Simulation summary

[r2SCAN+rVV10] SiH3Me adsorbed on hydroxylated α-Al2O3(0001), with 15.3 bridging OH per nm², not dissociated, surface concentration 0.73E14 cm-2 (remark: not checked against measurements): binding energy to the surface (negative if bound) = -0.37 eV
[rev-vdW-DF2] dissociation of adsorbed CH3F into adsorbed CH3 and F on the Al/Rh-terminated RhAl(110) surface: r(C···F) of the scissile bond in the transition structure = 2.04 angstrom, modulus of the imaginary harmonic frequency of the transition structure on a rigid slab = 336 cm-1, total net Bader charge of the adsorbed species in the TS geometry = -0.52 e, ZPE difference between transition state and initial state = -0.13 eV
[r2SCAN+rVV10] Si0.5Ge0.5(100)-(2×1) with one H per dimer atom, after substituting Cl for 0.8 H per nm², 1.23 nm^2 surface supercell (remark: one random arrangement of the alloy): mean Bader charge before modification of surface Si bonded to 1 Cl of the added atoms = 0.96 e, average Bader charge on surface Si atoms with 1 added Cl, after surface modification = 0.95 e, ⟨d(Si–Ge)⟩ of the intact back bonds before modification for surface Si bonded to 1 of the added Cl atoms = 2.407 angstrom, mean interatomic distance along intact Si–Ge back bonds in the modified surface, for surface Si binding 1 added Cl = 2.406 angstrom
[transition-state theory on rev-vdW-DF2//r2SCAN+rVV10] bare Mo(110), reaction Mo(PhEt)2 → C16H19Mo* + H* (by C-H scission; Mo(PhEt)2 = bis(ethylbenzene)molybdenum) at a full inhibitor layer of acetic acid (bound by AcOH → C2H3O* + O* + ½ H2; 3.9 per nm²), 1.54 nm² cell, gas at 10 Pa (remark: not checked against measurements; its electronic state is in doubt; with estimated vibrations): Arrhenius activation energy for reaction from the adsorbed state (250 °C) = 2.49 eV, log k (base 10, k in s⁻¹) for the surface reaction from the adsorbed state at 250 °C = -11.5
[HSE06] monoclinic HfO2 (space group P2_1/c), substitutional Y impurity at the Hf site, charge 0, spin 1/2, about C1 symmetry, nucleus: Y with 7 O at 2.16 to 2.37 Å, part of the defect, 2.37 Å from the atom with the most spin (remark: a lower, rearranged state exists; the isotropic part lacks core polarization): ⁸⁹Y principal hyperfine coupling constant (smallest in magnitude) = 2.56 MHz, intermediate-magnitude principal value of the ⁸⁹Y hyperfine tensor = 2.83 MHz, ⁸⁹Y hyperfine A-tensor eigenvalue of largest magnitude = 3.10 MHz
[r2SCAN] P42/nmc Hf0.5Zr0.5O2 containing 6.25 cation% Ga, 6.25 cation% Sc and compensating vacancies on 3.12% of O sites, fully relaxed Hf14Zr14Ga2Sc2O62 supercell, one special quasi-random structure (remark: not checked against measurements): smallest pseudocubic lattice constant = 5.074 angstrom, intermediate-length cell edge in the pseudocubic setting = 5.097 angstrom, longest pseudocubic axis = 5.098 angstrom
[r2SCAN+rVV10 with HSE06 band edges] romarchite (SnO), substitutional Na impurity at the Sn site, dopant-favourable growth limit, (Δμ_Na, Δμ_Sn) = (-1.54, 0) eV with respect to the elements (remark: an unsure finite-size correction; not checked against measurements): E_form at the VBM (q = -1) = 0.60 eV, defect formation energy E^f for a mid-gap Fermi level = 0.46 eV
[r2SCAN ΔSCF] sinoite (Si2N2O), N-site vacancy, charge -1, atom: Si with 1 O at 1.68 Å, 2 N at 1.84 to 1.93 Å and 2 Si at 2.45 to 2.46 Å, 1.2 Å from the defect (remark: such values missed their lab check; the frozen core may make Si's shifts 10 to 20% too large): ΔE_B(Si 2p) relative to the perfect crystal = -1.52 eV, initial-state Si 2p binding-energy shift with respect to the pristine crystal = -0.90 eV, final-state contribution to the Si 2p core-level shift relative to the perfect crystal = -0.62 eV
[r2SCAN] amorphous InGaZnO4 (cooled at 270 K/ps), Zn atom (bonded to 4 O; to 5 O without the defect; 2.57 Å from the defect) at interstitial H (charge -1; as a hydroxyl; nearest metals Ga at 2.4 Å, In at 2.5 Å, Zn at 2.6 Å, In at 2.7 Å and Zn at 2.7 Å) (remark: such values missed their lab check; a learned potential made the glass; it may ionize in a larger cell; metals trap two of the electrons, and in HSE06 such forms are almost never as stable as charge +1; includes a lasting rearrangement of the glass): C_Q(⁶⁷Zn) = 37.6 MHz, electric field gradient asymmetry parameter = 0.21
[PBEsol on rescaled r2SCAN geometries] Ni2 Si1 (space group Pnma), one C atom captured by the Ni monovacancy, the lowest of the inequivalent Ni sites, C next to 3 Ni and 3 Si, including the vacancy's formation, C taken from diamond, removed Ni referred to the pure element (remark: not checked against measurements): solution energy without ZPE correction = 3.65 eV
[r2SCAN + transition-state theory] H_i defect in amorphous In-Ga oxide, cation ratio In:Ga = 1:2, site-averaged (remark: a learned potential made the glass; not checked against measurements; in r2SCAN it would probably ionise first at some sites): lg(k/s⁻¹) for the lowest-barrier H jump from metal to metal at 100 °C in charge state -1 = 1.0, lg(k/s⁻¹) for the lowest-barrier H jump from metal to metal at 250 °C in charge state -1 = 4.4, lg(k/s⁻¹) for the lowest-barrier H jump from metal to metal at 400 °C in charge state -1 = 6.3
[r2SCAN] interstitial H near the interface of SiO2 on Si(001), 7.1 Å into the Si from interface 1, bonded to 2 Si at charge +1, bonded to 1 Si at charge -1 (remark: one site in one model; shallow levels aren't counted; its depth differs with its charge): charge state of lowest formation energy with E_F at the silicon valence band edge = 1 e, stable charge state at the Si CBM = -1 e